Computed values

[HSE06 on r2SCAN geometries] amorphous InGaZnO4 (cooled at 270 K/ps), In atom (bonded to 5 O; 2.82 Å from the defect) at interstitial H (charge -1; as a hydroxyl; nearest metals Ga at 2.4 Å, In at 2.5 Å, Zn at 2.5 Å, In at 2.8 Å and In at 2.8 Å) (remark: such values missed their lab check, which had only other elements; a learned potential made the glass; metals trap two of the electrons, and in HSE06 such forms are almost never as stable as charge +1; includes a lasting rearrangement of the glass): ¹¹⁵In quadrupolar coupling constant C_Q = 260 MHz